Simulation summary

compound, space group, system, theory, remark, result
LuSc5Se4S4, "P-1, triclinic", -, MACE-MPA-0 (machine-learned potential), -, bulk elastic modulus 55 GPa
Sr4TaTi3O12, "Im-3m, cubic", "neutral Ti on the Sr site (Ti_Sr), 40 atoms per supercell", GAM, -, DOS within ~0.4 eV of E_F 0.423 states/eV per atom
ScRh4Ga3, "R-3m, rhombohedral", "Pd dopant on a Rh site (Pd_Rh) (8-fold site), 1 in every 16 substituted", LDA, doubtful: it includes the strain energy of another functional's geometry, substitution energy 0.44 eV
TaRuSi, "P21/m, monoclinic", "(010) face, 7.4 Å thick film", MACE-MPA-0 (machine-learned potential), -, E_surf 2.70 J m-2
Ba2SrFeO6, "I4/m, tetragonal", -, HSEsol, -, largest local magnetic moment (spin contribution) 2.630 Bohr magnetons
Cs2Te3, "Cmc21, orthorhombic", "(110) face, 13.7 Å thick film", r²SCAN, -, ionization energy 4.10 eV
Ba2AgPd3Zn4, "C222, orthorhombic", -, r²SCAN+SOC, doubtful: it includes the strain energy of another functional's geometry, mixing energy relative to BaAg2Zn2 and BaPd2Zn2 in the I4/mmm structure 8.654 meV atom⁻¹
Ru2Ni, Cmcm, "(001) surface, 10.5 Å film", rVV10, -, work function Φ 5.33 eV